formula & symmetry & functional & result \\
\hline
Y2Pt3Si5 & Ibam & r2SCAN & formation enthalpy -1.02 eV atom⁻¹ \\
Co$_{6}$Mn$_{2}$C & Fm-3m & r2SCAN & density of states at the Fermi level 1.16 per eV per atom \\